First-principles data

Calculations on the reaction CH3OH* → CH3* + OH* on Ir(211) precovered with 9.1 CO per nm² (1.09 nm² cell) with harmonic transition-state theory on RPBE//rev-vdW-DF2 (remark: only an estimate, as no saddle converged) yield a log10 k$_{b}$ (s⁻¹ per site, unit coverages) at 300 °C of 1.3 and a log10(s$_{r}$) at 300 °C, with s$_{r}$ the reactive sticking coefficient without blocking by the layer of -26.4. Calculations on the [Ca(C$_{2}$H$_{5}$O$_{7}$P$_{2}$)(H$_{2}$O)$_{6}$]⁻ anion in water (distorted capped trigonal prismatic, singlet, ligand bound by 1 phosphoryl O, protonated at alcohol O and phosphoryl O; ligand, in any protonation state: 1-hydroxyethane-1,1-diphosphonate) with B3LYP-D4/C-PCM with no outer waters yield an O-H bond distance (most positive H) of 0.970 Å, a zero-point energy correction of 629.2 kJ/mol and a calcium coordination number (CN) of 7. With LC-ωPBE-D3(BJ)/SMD//B3LYP-D4, we obtain for the cleavage of the Ge–O bond by HF in water for the Ge(OH)$_{3}$-OGe(OH)$_{3}$ cluster model of GeO$_{2}$ (with 2 extra explicit water molecules and 1 M etchant, via an associative route) (remark: this method missed its lab check) a Gibbs free energy of the reactant complex relative to the separated reactants at 25 °C of 17.5 kJ/mol, a ΔG‡(TS1) vs. separated reactants (Ge–F formation + H transfer, 25 °C) of 46.5 kJ/mol, a Gibbs energy change from the separated reactants to the first intermediate (adduct) at 25 °C of 30.6 kJ/mol, a ΔG of the second intermediate vs. separated reactants (adduct, 25 °C) of 20.5 kJ/mol and a ΔG$_{PC}$ relative to isolated reactants (T = 25 °C) of 19.1 kJ/mol. Calculations on a lithium–zirconium defect pair (LiGa–ZrGa) in beta-gallium sesquioxide (charge +1, spin 1, on the Ga site with 4 O at a mean 1.84 Å and the Ga site with 6 O at a mean 2.00 Å, about C1 symmetry, nucleus: Ga with 4 O at 1.81 to 1.89 Å, 3.54 Å from the atom with the most spin) with r2SCAN on HSE06 geometries yield a Voronoi spin population of the atom of -0.007 electrons. Calculations on a Ga atom (bonded to 4 O at 1.82 to 1.90 Å) in amorphous In-Ga oxide (In:Ga = 3:1) (defect-free, quenched sample 7) with r2SCAN with semicore states (remark: such values missed their lab check; a learned potential made the glass) yield a C_Q(⁷¹Ga) of 15.2 MHz. Calculations on cleavage fracture on (001) planes in orthorhombic elemental phosphorus [Cmce] (black-P (A17) type, a < c < b, cut between atomic planes 0.76 Å apart) with r2SCAN+rVV10 (remark: on a k-mesh that may miss the band edges) yield a calculated E$_{g}$ (rigid opening δ = 1.05 Å) of 0.00 eV, a calculated E$_{g}$ (rigid opening δ = 1.4 Å) of 0.00 eV, a calculated E$_{g}$ (rigid opening δ = 1.9 Å) of 0.00 eV, a calculated E$_{g}$ (rigid opening δ = 2.6 Å) of 0.00 eV and a calculated E$_{g}$ (rigid opening δ = 3.6 Å) of 0.00 eV. With r2SCAN+rVV10, we obtain for a single Nb adatom on W(211) (remark: this method missed its lab check on metal adatoms; the program warned about an electronic state; the slab's magnetism may be an artefact) an adsorption energy relative to the free atom (negative = bound) of -6.913 eV. Calculations on the OH adsorbate on molybdenum (321) with ethylbenzene preadsorbed at an areal density of 1.2 nm⁻² (1.67 nm² cell, PhEt: ethylbenzene) with r2SCAN+rVV10//rev-vdW-DF2 (remark: the same calculation in rev-vdW-DF2 missed its lab check on clean surfaces; the clean surface's cell may differ in width) yield a shift in adsorption energy vs. the clean surface (positive if weaker) of 0.04 eV. Calculations on the band of the umbrella of CH3 bonded to N (one mode per cell) at the reacting site before the step O-Hf(C5H5)(NMe2)(OH)* + H2O → O-Hf(C5H5)(OH)2* + HNMe2 (earlier: HfCp(NMe2)3 binds at O-H and loses NMe2 as HNMe2, then H2O replaces the grafted group's NMe2 with OH, releasing HNMe2) on α-cristobalite SiO$_{2}$(101) surface with 4.9 single silanol groups per nm² (1.6 nm² supercell) with rev-vdW-DF2 (remark: such values missed their lab check in r2SCAN+rVV10) yield a harmonic frequency ω of 1394 cm-1. With r2SCAN+rVV10, we obtain for an O atom (bonded to H and C, and to Hf of the surface; accepting an H bond from N, donating an H bond to O) of intact adsorbed EtOH on aminated (001) surface of monoclinic HfO$_{2}$ with 3.8 bridging NH$_{2}$ and 3.8 bridging OH groups per nm² (surface concentration Γ = 0.95 nm⁻²) (remark: the surface is metastable, as it has a lower form) an interatomic distance between bonded O and H atoms of 0.99 Å, an interatomic distance between bonded O and C atoms of 1.43 Å, a bond length between adsorbate O and surface Hf of 2.37 Å, a length of the hydrogen bond accepted from nitrogen, measured between H and the acceptor of 2.26 Å, a H···O distance as donor D in D–H···O of 1.83 Å and a vertical distance above the highest heavy atom of the adsorbate-free surface of 0.7 Å. Calculations on Al(CH3)3 adsorbed on Rh(211) precovered with 1.7 acac per nm² (1.78 nm² cell, acac: acetylacetonate) with rev-vdW-DF2 (remark: an adsorbed state may be short-lived; it may split as it lands) yield a closest Al(ads)–Rh(surf) contact of 2.43 Å, a closest C(ads)–Rh(surf) contact of 2.13 Å and a largest Al-C bond length inside the adsorbate of 2.42 Å. With binary-encounter-Bethe (BEB) theory on G0W0 levels//ωB97X-D3(BJ), we obtain for gaseous Co(vtms)(CO)2(NO) (name: dicarbonyl(nitrosyl)(vinyltrimethylsilane)cobalt) (remark: not checked against measurements; spin-contaminated) a peak electron-impact TICS of 31.0 Å² and an incident electron energy at maximum ionization cross section of 83 eV.